Simulation summary

Ga3Sc [Pmmn]; r2SCAN meta-GGA; net moment: 0.0 μB/atom